Simulation summary

crystal & functional & elastic shear modulus [GPa] & modulus of elasticity [GPa] \\
\hline
D019 InNi3 & r2SCAN meta-GGA & 65 & 172 \\